Simulation summary

zinc-blende GaP [#216], Siᵢ defect, defect charge +2, conc. 1E20 cm-3, temp. 300 K, relaxation-time approx., w/o free-carrier scattering by HSE06 (partly with r2SCAN force constants) + T-matrix and Boltzmann transport (remark: the same calculation in r2SCAN missed its lab check on dopants that give free carriers; the defect's scattering is probably a little low; from a small supercell, whose images affect the defect strongly) → phonon frequency at 50% cumulative lattice thermal conductivity 1.7 THz, MFP at the 50% point of the phonon thermal conductivity accumulation function 790 nm
zinc-blende AlAs, Hᵢ defect, defect charge -1, conc. 1E20 cm-3, temp. 300 K, relaxation-time approx., w/o free-carrier scattering by HSE06 (partly with r2SCAN force constants) + T-matrix and Boltzmann transport (remark: the same calculation in r2SCAN missed its lab check on dopants that give free carriers; the defect's scattering is probably a little low) → phonon frequency at 50% cumulative lattice thermal conductivity 1.6 THz, MFP at the 50% point of the phonon thermal conductivity accumulation function 410 nm
BN [F-43m], As on B's site, neutral, 1e20 defects/cm³, 300 K, relaxation-time approximation by HSE06 (partly with r2SCAN force constants) + T-matrix and Boltzmann transport (remark: the same calculation in r2SCAN missed its lab check; from a small supercell, whose images affect the defect strongly) → phonon frequency at 50% cumulative lattice thermal conductivity 5.3 THz, MFP at the 50% point of the phonon thermal conductivity accumulation function 270 nm
c-Si, S_Si defect, q = +1, S = 1/2, n_def = 1 × 10²⁰ cm⁻³, T = 300 K, RTA solution, no scattering by free electrons or holes by PBEsol (partly with r2SCAN force constants) + T-matrix and Boltzmann transport (remark: the same calculation in r2SCAN missed its lab check on dopants that give free carriers; leaves out scattering by the defect's spin or reorientation; from a small supercell, whose images affect the defect strongly) → phonon frequency at 50% cumulative lattice thermal conductivity 1.5 THz, MFP at the 50% point of the phonon thermal conductivity accumulation function 1300 nm
zinc-blende GaAs, O_As defect, within the RTA at T = 300 K, neutral charge state, spin S = 1/2, off-site oxygen, concentration 1x10^20 cm^-3 by r2SCAN + T-matrix and Boltzmann transport (remark: this method missed its lab check; leaves out scattering by the defect's spin or reorientation) → phonon frequency at 50% cumulative lattice thermal conductivity 1.4 THz, MFP at the 50% point of the phonon thermal conductivity accumulation function 110 nm
zinc-blende BP [#216], N_P defect, neutral defects, 1 × 10²⁰ cm⁻³, 300 K, RTA by PBEsol (partly with r2SCAN force constants) + T-matrix and Boltzmann transport (remark: the same calculation in r2SCAN missed its lab check) → phonon frequency at 50% cumulative lattice thermal conductivity 4.6 THz, MFP at the 50% point of the phonon thermal conductivity accumulation function 820 nm
zinc-blende SiC, Niᵢ defect, neutral defects, 1 × 10²⁰ cm⁻³, 300 K, RTA by HSE06 (partly with r2SCAN force constants) + T-matrix and Boltzmann transport (remark: the same calculation in r2SCAN missed its lab check; may not be converged in the phonon mesh) → phonon frequency at 50% cumulative lattice thermal conductivity 2.9 THz, MFP at the 50% point of the phonon thermal conductivity accumulation function 730 nm
ZB InP, Bi_In defect, neutral defects, 1 × 10²⁰ cm⁻³, 300 K, RTA by r2SCAN + T-matrix and Boltzmann transport (remark: this method missed its lab check) → phonon frequency at 50% cumulative lattice thermal conductivity 1.2 THz, MFP at the 50% point of the phonon thermal conductivity accumulation function 160 nm
diamond (C), Sb_C defect, uncharged, spin moment 1 μB per defect, 1e20 defects per cm³, 300 K, single-mode relaxation time approximation by HSE06 (partly with r2SCAN force constants) + T-matrix and Boltzmann transport (remark: the same calculation in r2SCAN missed its lab check; leaves out scattering by the defect's spin or reorientation; rough, as its electronic state depends on the k-points; the force constants are rough) → phonon frequency at 50% cumulative lattice thermal conductivity 11 THz, MFP at the 50% point of the phonon thermal conductivity accumulation function 120 nm
GaInZnO₄ [#160], Pt_In defect, modeled as ordered, q = +1 defects at 1E20/cm³, 300 K, single-mode relaxation-time approximation, no phonon scattering by electrons or holes by r2SCAN + T-matrix and Boltzmann transport (remark: this method missed its lab check on dopants that give free carriers; the defect's scattering is probably a little low; the real, disordered material conducts heat much less well) → phonon frequency at 50% cumulative lattice thermal conductivity 1.7 THz, MFP at the 50% point of the phonon thermal conductivity accumulation function 220 nm
zinc-blende GeSi [F-43m], Mg on Si's site, ordered model, charge -2, no free-carrier scattering, 1e20 defects/cm³, 300 K, relaxation-time approximation by HSE06 (partly with r2SCAN force constants) + T-matrix and Boltzmann transport (remark: the same calculation in r2SCAN missed its lab check on dopants that give free carriers; the change in the bonds probably reaches beyond the atoms calculated; the real, disordered material conducts heat much less well) → phonon frequency at 50% cumulative lattice thermal conductivity 1.4 THz, MFP at the 50% point of the phonon thermal conductivity accumulation function 840 nm
diamond-cubic Ge [#227], P_Ge defect, defect charge +1, conc. 1E20 cm-3, temp. 300 K, relaxation-time approx., w/o free-carrier scattering by r2SCAN + T-matrix and Boltzmann transport (remark: this method missed its lab check on dopants that give free carriers) → phonon frequency at 50% cumulative lattice thermal conductivity 1.4 THz, MFP at the 50% point of the phonon thermal conductivity accumulation function 460 nm